Ga5AlSe3S3, neutral Se(Ga) defect (next to 1 Al, 2 S and 1 Se) in a sheet, supercell of 36 atoms
functional: HSE03
remark: doubtful
IP: 6.1 eV

BiAsSeTe2 (space group R3m), two-dimensional structure, 1 monolayer
functional: MACE-MPA-0+D3(BJ) (machine-learned potential)
enthalpy of formation: -0.1 eV per atom

rocksalt lithium iodide (110) surface, slab thickness = 10.6 Å
functional: r²SCAN
surface energy: 0.2 J/m²

chromatite (calcium chromate)
functional: WC
theoretical energy band gap: 2.3 eV

LiK2P (space group Cmcm)
functional: DFT-LDA
Γ-point frequency of the computational cell's topmost phonon branch: 551.8 cm-1

CuAu4 (001) surface (space group C2/m), slab thickness = 17.5 Å
functional: GGA-PBE
surface energy: 0.7 J/m²
experiment: Cu0.2Au0.8 (alloy): mean surface energy 1.14 J/m² (1123 K)

scheelite-type zirconium germanate (001) surface, slab thickness = 7.9 Å
functional: DFT-LDA
conduction band minimum below the vacuum level: 4.1 eV

SnGe (space group P3m1)
functional: RPBE
DOS within ~0.4 eV of EF: 0.149 states/eV per atom

Ge3Si3N8 (space group R3), Al(Si) defect, 1 of 6 replaced
functional: AM05
net spin magnetization integrated over the cell: 1 Bohr magnetons
maximum local spin moment: 0.096 Bohr magnetons

MoWSi4 (space group Cmme)
functional: PET-OMat-S (machine-learned potential)
remark: without LO-TO splitting
highest optical phonon frequency at Γ: 430 cm-1

Zn3Cd2MgO6 (space group P31m)
functional: r²SCAN+D3(BJ)-ATM
CBM effective mass: 0.20 m₀

zinc metastannate (ZnSnO3) (space group C2/m), (001) surface plane, slab thickness = 7.6 Å
functional: GGA-PBE
mean nearest-neighbour distance: 1.972 Å
slab thickness d between the centres of the outermost atoms: 6.830 Å
minimum interatomic distance: 1.890 Å

rock-salt InN (space group Fm-3m)
functional: PET-OMAD-S (machine-learned potential)
longitudinal wave velocity of the polycrystalline aggregate: 5.990 km s⁻¹
aggregate shear-wave velocity VS: 3.420 km s⁻¹
elastic Debye temperature θD: 486.5 K
experiment: InN (P63mc): Debye temperature 660 K (calorimetric, fit over narrow temperature range, heat capacity Debye fit)

α-quartz GeO2 (space group P3121), (0001) surface, 7.7 Å film
functional: DFT-LDA
conduction band minimum below the vacuum level: 5.9 eV

PbAl2GeI2, Sn(Ge) defect in a sheet, 1 of 4 replaced
functional: GGA-PBE
remark: doubtful
substitutional energy: 0.1 eV

NbVO4 (space group P21/c), neutral Va(O) defect (next to 1 Nb and 2 V), supercell of 36 atoms
functional: GGA-PBEsol
mean outward displacement of first-shell atoms from the defect site: 0.230 Å
largest displacement of a host atom: 0.346 Å

C11b niobium disilicide (space group I4/mmm), neutral v(Nb) defect, supercell of 27 atoms
functional: GGA-PBE
DOS within ~0.4 eV of EF: 0.439 states/eV per atom

Bi3SbTe6 (space group Pm)
functional: GLLB-SC
reciprocal of the direction-averaged inverse hole effective mass: 0.176 m₀

zincblende aluminum arsenide (space group F-43m)
functional: GGA-PBE
lattice constant a: 5.736 Å
experiment: a = 5.66 Å (zincblende, 291 K)

MoTiN (space group P3m1), neutral v(N) defect, supercell of 27 atoms
functional: GGA-PBEsol
DOS within ~0.4 eV of EF: 0.535 states/eV per atom

GaInSbAs (11-20) surface (space group R3m), slab thickness = 8.6 Å
functional: PBE+D3(BJ)
theoretical energy band gap: 0.9 eV

Zn6Se3Te2S (space group P1)
functional: Stillinger-Weber (force field)
aggregate shear-wave velocity VS: 1.863 km s⁻¹
elastic Debye temperature θD: 220.7 K

Ga3AlPAs3 (space group Pm), neutral Al vacancy, 32-atom cell
functional: GGA-PBEsol
remark: doubtful: the moment doesn't fit the electron count, so bands are partly filled on this k-mesh
theoretical widest band gap in the vicinity of the Fermi level: 0.721 eV
theoretical E_LUMO − E_HOMO: 0.000 eV

MnFeCoNi (space group Pmm2), (110) surface, 4.0 Å film
functional: GGA-PBEsol
total magnetic moment per atom: 2.2 Bohr magnetons per atom